DFT results

Calculations on a single boron atom on the (100) face of silver with RPBE (remark: the same calculation in r2SCAN+rVV10 missed its lab check on barriers; the saddle lies beneath the surface) yield a lowest-barrier direction's hop activation energy of 0.786 eV. With harmonic transition-state theory on optB88-vdW//rev-vdW-DF2, we obtain for the reaction cyclo[C(CHCH2)CHCHCHCH]* → cyclo[C(CHCH)CHCHCHCH]* + H* on Ni/Si-terminated NiSi(010) (axes b < a < c) (remark: the same calculation in rev-vdW-DF2 missed its lab check on barriers) a decadic logarithm of the forward rate coefficient in s⁻¹ at 200 °C of -4.0, a decadic logarithm of the forward rate coefficient in s⁻¹ at 300 °C of -1.0, a decadic logarithm of the forward rate coefficient in s⁻¹ at 400 °C of 1.1 and a log10 kb (s⁻¹ per site, unit coverages) at 300 °C of 3.5. With HSE06 hybrid DFT, we obtain for O_i near the interfaces of the HfO2/SiO2/Si(001) stack (0.6 Å into Si from interface 1, upper Si(001)/SiO2 interface, 2 Si bonds at q = 0, 2 Si bonds at q = -2) (remark: one site in one model; its rebonding leaves an atom further out short of a bond; the defect moves or rebonds away from this site; not converged with the cell's size; its depth differs with its charge; this method missed its lab check) an effective Hubbard correlation energy U of the defect at charge -1 of -2.32 eV. With r2SCAN meta-GGA, we obtain for an O atom (bonded to 3 Ga at 1.85 to 1.96 Å) in gallium zinc oxide (amorphous, 5 Ga per 1 Zn) (pristine structure from quench run 6) (remark: such values missed their lab check; a learned potential made the glass) a C_Q (e²qQ/h) of ¹⁷O of 3.53 MHz and a quadrupolar asymmetry of 0.15. Calculations on the band of the torsion of OH bonded to Si (the higher in wavenumber of 2 such; one mode per cell) at the reacting site after the step Hf-O-H* + GaMe3 → Hf-O-GaMe2* + CH4 (earlier: HfCl4 binds at O-H and loses Cl as HCl, then H2O replaces the grafted group's Cl with OH, releasing HCl (three times)) on (101) surface of α-cristobalite SiO2 with 4.9 Q³ silanols/nm² (simulation cell of 1.6 nm²) with rev-vdW-DF2 (remark: such values missed their lab check in r2SCAN+rVV10; the product may have lower forms) yield a harmonic frequency of 885 cm⁻¹. Calculations on TiBr4 adsorbed on Al-terminated Al3Ti(110) precovered with 3.6 CH3CH(CH2)CH3 per nm² (1.4 nm² cell) with rev-vdW-DF2 (remark: the program warned about an electronic state; an adsorbed state may be short-lived) yield a maximum Ti–Br bond distance in the adsorbate of 2.38 Å. Calculations on the tetragonal (P42/nmc) phase of ZrO2 doped with La on 6.25% of cation sites, with 1.56% of the O sites vacant for charge compensation (polar-phase (111) in-plane lattice, ε∥ = -2%, this phase in its lowest-energy epitaxial orientation, single quasirandom Zr30La2O63 supercell) with DFT-LDA (remark: the same calculation in r2SCAN+rVV10 missed its lab check) yield a relative energy (polar Pca2_1 film = 0) of -41.7 meV per formula unit. Calculations on an O atom (bonded to 2 In, 1 Ga and 1 Zn; 3.29 Å from the defect) at an O vacancy (charge 0; the missing O was bonded to 1 In, 2 Ga and 1 Zn; nearest metals In at 1.6 Å, Ga at 1.6 Å, Ga at 2.7 Å, Zn at 3.1 Å and Ga at 3.2 Å) in amorphous In-Ga-Zn oxide (In:Ga:Zn = 3:2:1) with r2SCAN meta-GGA (remark: not checked against measurements; a learned potential made the glass; the structure isn't a minimum in HSE06; with the core hole its sign may differ) yield an initial-state O 1s core-level binding energy shift relative to the O average in the defect-free film of 0.09 eV and a defect-induced initial-state shift in the O 1s binding energy of the same atom of -0.31 eV. Calculations on InGaZnO4 (space group R3m) doped with 3.1×10²¹ cm⁻³ Sb on 25% of the Zn sites (crystal with Ga and Zn in separate layers, ordered array of neutral dopants, lattice fixed at undoped r2SCAN, site symmetry 1, no SOC) with r2SCAN meta-GGA (remark: not checked against measurements; the host is distorted throughout the cell; another form is close in energy, and other methods may prefer it; one dopant per cell can't show mixed charge states) yield a number of delocalised electrons contributed per dopant of 1. With r2SCAN meta-GGA, we obtain for an In atom (bonded to 5 O at 2.09 to 2.22 Å) (the lower in coupling of 2 such) in indium zinc oxide (amorphous, 5 In per 1 Zn) (pristine structure from quench run 6) (remark: such values missed their lab check, which had only other elements; a learned potential made the glass) a ¹¹⁵In NQCC (C_Q) of 130 MHz and a quadrupolar asymmetry of 0.86. With HISS + transition-state theory with a kT/h prefactor, we obtain for a Ge dangling bond back-bonded to three Ge atoms near the Al2O3/Ge(001) interface (0.6 Å into the Ge from interface 2, the lower (001) face of Ge against Al2O3, total charge -1, reaction: Ge-H + H in a bond of the channel → bare Ge + H2) (remark: one path at one site in one model; the bonds that change differ from those named; the products have a lower arrangement; not checked against measurements) a log10 of the reverse-reaction rate per second with zero-point vibrational energy correction, 125 °C of -2.0 and a log10 of the reverse-reaction rate per second with zero-point vibrational energy correction, 400 °C of 4.3. With HSE06 hybrid DFT, we obtain for a nearest-neighbor Mg(Al)–Mg(Al) pair in alpha-Al2O3 (q = 0, S = 1, ~Ci) a spin population summed over all Al atoms of -0.03 electrons, a spin population summed over all Mg atoms of 0.01 electrons and a spin population summed over all O atoms of 2.02 electrons. Calculations on Zn interstitial in a-Cu50Zr50 (relaxation started from the biggest holes in the network, averaged over sites) with r2SCAN meta-GGA (remark: not checked against measurements; a learned potential made the glass) yield an E_sol vs. bulk Zn of -0.08 eV. With DFT (PBEsol), we obtain for the band of the C-H stretch of CH3 bonded to N (mixed with the antisymmetric C-H stretch of CH3 bonded to N; the 2nd highest in wavenumber of 4 such; 2 modes per cell) at the reacting site after the step Hf(NMe2)4 → Hf(NMe2)3* + NMe2* on O/Ru(0001) at θ = 1/4 ML, hcp hollow sites, (2×2) (simulation cell of 1.0 nm²) (remark: such values missed their lab check in r2SCAN+rVV10; the product may have lower forms) an intensity-weighted mean harmonic frequency of 2880 cm⁻¹. With r2SCAN+rVV10, we obtain for the reaction As-Se + H2 → As-H + H-Se of one molecule with one As-Se bond in As2Se3 in the amorphous state (in the reactant complex for cleavage of one typical As–Se bond (length 2.42 Å, As–Se–As angle 91°, As center bound to 3 Se, departing Se to 2 As)) (remark: a learned potential made the glass) a net Bader charge of the arsenic atom under attack of 0.52 e, a Bader charge on the leaving Se atom of -0.34 e, a q_Bader(attacking H of the molecule) of -0.02 e and a transferred-H Bader charge of -0.01 e. With r2SCAN+rVV10, we obtain for a free-standing (112) film of 8 cation layers cut from tetragonal (P42/nmc) HfO2 (indexed on a 3.6 × 3.6 × 5.2 Å cell, with 1 NH3 taken up on each face per 36 Å² cell) (remark: not checked against measurements; it may have no barrier to the lower form; sensitive to the arrangement of H; only metastable) a deviation of the cation interplanar spacing d_7,8 from its bulk value (planes indexed from the higher-vacuum-level surface) of -8.5 %.